DFT results

trigonal WPdTe3Se (P3m1)
functional: HSE
electronic density of states near the Fermi level (within about 0.2 eV): 0.267 states/eV per atom

tetragonal PtPd2Tl (P4/mmm), (001) biaxial strain, ε = -0.8%
functional: r²SCAN
electronic density of states near the Fermi level (within about 0.2 eV): 0.855 states/eV per atom
average vF: 3.494 10⁵ m/s
ΔE vs. the undeformed cell: 0.944 meV/atom
average of the two in-plane principal stresses (tension taken as positive): -0.961 GPa

cubic YWF6 (Fm-3m), (001) plane strained biaxially by +1%, remaining dimensions unchanged
functional: SCAN+rVV10
electronic density of states near the Fermi level (within about 0.2 eV): 1.731 states/eV per atom

MnCo7 (Fm-3m), at 3 GPa
functional: OFR2
electronic density of states near the Fermi level (within about 0.2 eV): 1.164 states/eV per atom
spin polarisation near the Fermi level: -24.17 %
maximum site-projected spin moment: 2.556 Bohr magnetons

tetragonal YLu2Ag3 (P4/mmm)
functional: GGA-PBEsol
electronic density of states near the Fermi level (within about 0.2 eV): 0.544 states/eV per atom

PbSiGe6 (I-4), -1.5% biaxial strain in the (110) plane
functional: WC
electronic density of states near the Fermi level (within about 0.2 eV): 0.025 states/eV per atom

orthorhombic TaW3 (Immm), (100) biaxial strain, ε = +3%
functional: LAK
electronic density of states near the Fermi level (within about 0.2 eV): 0.391 states/eV per atom
average vF: 6.896 10⁵ m/s

cubic CoPd (Pm-3m)
functional: WC
electronic density of states near the Fermi level (within about 0.2 eV): 1.598 states/eV per atom
average vF: 2.470 10⁵ m/s
spin polarisation near the Fermi level: -87.39 %
maximum site-projected spin moment: 1.961 Bohr magnetons
measured: CoPd (phase not stated): ordered moment = 2 μB (for Co, neutron diffraction)

Ca2TiRh3 (R-3m), +3.6% biaxial strain in the (11-20) plane
functional: r²SCAN
electronic density of states near the Fermi level (within about 0.2 eV): 0.844 states/eV per atom
ΔE vs. the undeformed cell: 26.81 meV/atom
average of the two in-plane principal stresses (tension taken as positive): 6.390 GPa

tetragonal LuCuP2 (P4/nmm)
functional: AM05
electronic density of states near the Fermi level (within about 0.2 eV): 0.201 states/eV per atom

tetragonal FeCo5Li2 (I4/mmm), -2.4% [100] uniaxial strain, lateral dimensions fixed
functional: r²SCAN
electronic density of states near the Fermi level (within about 0.2 eV): 0.737 states/eV per atom
spin polarisation near the Fermi level: -68.79 %
maximum site-projected spin moment: 2.728 Bohr magnetons

tetragonal RhPd4Zn5 (P4/mmm), under uniaxial strain of +2% in the [001] direction
functional: GGA-PBEsol
electronic density of states near the Fermi level (within about 0.2 eV): 0.314 states/eV per atom
ΔE vs. the undeformed cell: 2.227 meV/atom
tension-positive uniaxial stress: 2.338 GPa

Ta4Au (Fmmm)
functional: GGA-PBEsol
electronic density of states near the Fermi level (within about 0.2 eV): 0.970 states/eV per atom

tetragonal Au5Al (P4/mmm)
functional: DFT-LDA
electronic density of states near the Fermi level (within about 0.2 eV): 0.276 states/eV per atom

cubic MnAl (manganese aluminum) (Pm-3m), (001) plane strained biaxially by +2.4%, remaining dimensions unchanged
functional: PBEsol+SOC
electronic density of states near the Fermi level (within about 0.2 eV): 1.063 states/eV per atom
maximum site-projected spin moment: 1.894 Bohr magnetons
maximum on-site orbital magnetic moment (absolute value): 0.037 Bohr magnetons
measured: unstrained MnAl (τ, P4/mmm): ordered moment = 1.94 μB (for Mn)

monoclinic Pd3In4 (C2/m), at the lattice parameters of Au3In4
functional: DFT-LDA
electronic density of states near the Fermi level (within about 0.2 eV): 0.467 states/eV per atom